defect complex of a threefold-coordinated vacancy with adjacent tin and scandium impurities in HfO2 at Δμ(O) = −3 eV by VASP (PBEsol, Makov-Payne) (remark: Fermi level 2 eV below the conduction edge) => formation energy 1.63 eV